First-principles data

Task: estimate the DFT (LDA) result for monoclinic (P21/c) HfO2 with Al on 12.5% of the cation sites and F on 6.25% of the anion sites (stress-free, one quasi-random Hf28Al4O60F4 cell) (remark: not checked against measurements).
Answer: computed E_g (counting any defect levels) 4.0 eV

Q: What does DD-PBE0 on r2SCAN+rVV10 geometries give for indium-doped TiO2 anatase (2 In in place of titanium and 1 vacant oxygen site in 8 formula units) (lowest-energy config. found, stress σ = 0, s.g. P1) (remark: not checked against measurements; the anatase cell is probably only metastable; the anatase cell is partly reconstructed)?
A: The computed E_g is 4.4 eV.

Task: estimate the DFT (LDA) result for zincblende GaN with 25% La cation substitution (0 GPa, Ga36La12N48 quasirandom supercell, single configuration) (remark: the same calculation in HSE06 missed its lab check).
Answer: computed E_g (counting any defect levels) 1.2 eV

Task: estimate the DD-PBE0 on r2SCAN+rVV10 geometries result for rutile-type TiO2 with 1 C substituted for Ti per 8 formula units (stress-free, space group Cm) (remark: not checked against measurements).
Answer: computed E_g 3.6 eV

Task: estimate the HSE06 on r2SCAN+rVV10 geometries result for wurtzite AlN with B on 8.33% of the cation sites ((0001) film at +2% biaxial strain, one quasi-random Al44B4N48 cell, uniform polarization reversal through the layered hexagonal structure).
Answer: computed E_g (at the transition state) 4.7 eV

Task: estimate the HSE06 on r2SCAN+rVV10 geometries result for non-polar orthorhombic (Pbcn) HfO2 with Ti on 6.25% of the cation sites (clamped to the polar phase's (111) plane at +3% biaxial strain, in its own lowest orientation, one quasi-random Hf30Ti2O64 cell) (remark: not checked against measurements).
Answer: computed E_g (counting any defect levels) 5.2 eV

Task: estimate the HSE06 on r2SCAN+rVV10 geometries result for polar o-Hf0.5Zr0.5O2 co-doped on the cation sublattice with Gd (12.5%) and Nb (12.5%) (mechanically free, single SQS configuration Hf12Zr12Gd4Nb4O64, uniform polarization flip, spacer layers turn polar and polar layers turn into spacers) (remark: 4f levels left out).
Answer: computed E_g (at the transition state) 4.7 eV

Task: estimate the HSE06 on r2SCAN+rVV10 geometries result for anatase TiO2 with 1 Sc for Ti and 1 interstitial H in 8 formula units (lowest arrangement found, stress-free, space group Cm) (remark: not checked against measurements).
Answer: computed E_g 3.7 eV

Task: estimate the HSE06 on r2SCAN+rVV10 geometries result for Mg-substituted wurtzite ZnO (50% cation-site substitution) ((0001) film, in-plane biaxial strain +1%, a single quasi-random Zn24Mg24O48 configuration) (remark: this method missed its lab check).
Answer: computed E_g (counting any defect levels) 3.7 eV

Q: What does hybrid DFT (HSE06) give for (Sr, Ge)-codoped w-GaN with Sr on 12.5% and Ge on 12.5% of cation sites (0 GPa, Ga36Sr6Ge6N48 quasirandom supercell, single configuration) (remark: this method missed its lab check)?
A: The computed E_g (counting any defect levels) is 1.8 eV.

Task: estimate the DFT-PBEsol result for the anatase polymorph of TiO2 doped substitutionally with 2 La (for Ti) and interstitially with 2 H per 8 formula units (lowest-energy configuration in the search, zero-stress geometry, symmetry P-1) (remark: not checked against measurements; the anatase cell is partly reconstructed).
Answer: computed E_g 2.6 eV

Task: estimate the HSE06 on r2SCAN+rVV10 geometries result for polar orthorhombic (Pca21) HfO2 with Sn on 25% of the cation sites (mechanically free, single SQS configuration Hf24Sn8O64, uniform polarization flip, spacer layers turn polar and polar layers turn into spacers).
Answer: computed E_g (at the transition state) 5.3 eV

Task: estimate the HSE06 on r2SCAN+rVV10 geometries result for rocksalt-structured Al0.67Sc0.33N with substitutional La at a cation fraction of 2.08% (0 GPa, Al31Sc16LaN48 quasirandom supercell, single configuration) (remark: this method missed its lab check).
Answer: computed E_g (counting any defect levels) 2.3 eV

Task: estimate the HSE06 on r2SCAN+rVV10 geometries result for the 180° domain wall on (31-40) in wurtzite GaN (an IDB* with a kink every 3½ cells, whose step moves those kinks, at -2% biaxial strain across the polar axis) (remark: not checked against measurements; small changes of the gap are unreliable).
Answer: computed E_g (of a single domain, on the supercell's k-mesh) 3.3 eV, computed E_g (with the walls, on the supercell's k-mesh) 3.4 eV, VBM position relative to the single-domain VBM -0.02 eV and CBM relative to the single-domain CBM 0.06 eV

Q: What does DD-PBE0 on r2SCAN+rVV10 geometries give for CaTiO3 perovskite (Pm phase, (001) thin film with -2% in-plane biaxial strain) (remark: not checked against measurements)?
A: The computed E_g is 4.1 eV.

Task: estimate the r2SCAN+rVV10 result for O-site co-substituted BaTiO3 perovskite (1 N + 1 F, 8-f.u. cell) (lowest-energy configuration found, relaxed to zero stress, space group Cm) (remark: not checked against measurements).
Answer: computed E_g 2.3 eV

Q: What does HSE06 on r2SCAN+rVV10 geometries give for layered hexagonal (held flat) AlN with Ca on 12.5% of the cation sites and Ge on 12.5% of the cation sites (stress-free, one quasi-random Al36Ca6Ge6N48 cell) (remark: this method missed its lab check)?
A: The computed E_g (counting any defect levels) is 3.0 eV.

Task: estimate the r2SCAN+rVV10 result for the 180° (11-20) wall in R3c-structured LiNbO3 (Y wall, +3% biaxial strain perpendicular to the polar axis) (remark: not checked against measurements).
Answer: computed E_g (of a single domain, on the supercell's k-mesh) 4.0 eV, computed E_g (with the walls, on the supercell's k-mesh) 3.5 eV, VBM position relative to the single-domain VBM 0.05 eV and CBM relative to the single-domain CBM -0.41 eV

Q: What does DFT (LDA) give for t-HfO2 (P42/nmc) (0% biaxial strain relative to the polar phase's (011) plane, lowest-energy orientation for this phase) (remark: not checked against measurements)?
A: The computed E_g is 4.5 eV.

Task: estimate the HSE06 on r2SCAN+rVV10 geometries result for tetragonal (P42/nmc) Hf0.5Zr0.5O2 with uncompensated vacancies on 1.56% of the O sites (clamped to the polar phase's (001) plane at -2% biaxial strain, in its own lowest orientation, one quasi-random Hf16Zr16O63 cell) (remark: not checked against measurements).
Answer: computed E_g (counting any defect levels) 2.3 eV

Q: What does HSE06 on r2SCAN+rVV10 geometries give for ZrO2 (polar orthorhombic Pca2₁) doped with Ba on 3.12% of the cation sublattice and charge-balanced by vacancies on 1.56% of O sites ((111) film, +2% biaxial strain, one Zr31BaO63 SQS, lowest-barrier unconstrained switching path found, 32 f.u.)?
A: The computed E_g (at the transition state) is 5.3 eV.

Task: estimate the HSE06 on r2SCAN+rVV10 geometries result for Hf0.5Zr0.5O2:Gd (12.5 cat%) in the monoclinic P21/c phase with compensating V_O on 3.12% of sites (in-plane cell vectors of the polar phase's (001) plane scaled by 0% biaxial strain, own orientation of lowest energy, one special quasi-random Hf14Zr14Gd4O62 cell) (remark: not checked against measurements; 4f levels left out).
Answer: computed E_g (counting any defect levels) 5.2 eV

Q: What does DFT (LDA) give for monoclinic (P21/c) ZrO2 with Tm on 18.8% of the cation sites and compensating vacancies on 4.69% of the O sites (stress-free, one quasi-random Zr26Tm6O61 cell) (remark: not checked against measurements; the monoclinic phase is strongly distorted; 4f levels left out)?
A: The computed E_g (counting any defect levels) is 3.7 eV.

Q: What does DFT-PBEsol give for wurtzite GaN with Fe on 8.33% of the cation sites (stress-free, one quasi-random Ga44Fe4N48 cell) (remark: the same calculation in HSE06 missed its lab check)?
A: The computed E_g (counting any defect levels) is 0.5 eV.